Computed values

| Compound | Method | Remark | ion-clamped dielectric constant | Static dielectric constant |
|---|---|---|---|---|
| amorphous Al90Si10 oxynitride with 27% N | r2SCAN+rVV10 | a learned potential made the glass | 3.16 | 8.76 |
| amorphous Sn0.45Zn0.21Ga0.2Zr0.14O1.69 | r2SCAN+rVV10 | a learned potential made the glass | 4.19 | 15.4 |
| amorphous Ti0.73Al0.27O1.865 | r2SCAN+rVV10 | a learned potential made the glass | 4.93 | 25.2 |
| amorphous Ti66W22Nb12 oxide | r2SCAN+rVV10 | a learned potential made the glass | 4.97 | 25.3 |
| amorphous Si0.55B0.36Zr0.09O1.82 | r2SCAN+rVV10 | a learned potential made the glass | 2.27 | 4.24 |
| amorphous SiLaOxNy (Si:La = 78:22, O:N = 65:35) | r2SCAN+rVV10 | a learned potential made the glass | 3.29 | 10.2 |
| amorphous SiCaOxNy (Si:Ca = 67:33, O:N = 82:18) | r2SCAN+rVV10 | a learned potential made the glass | 2.79 | 7.85 |
| amorphous Ba0.37Zr0.32La0.31O1.475 | r2SCAN+rVV10 | a learned potential made the glass | 3.95 | 20.6 |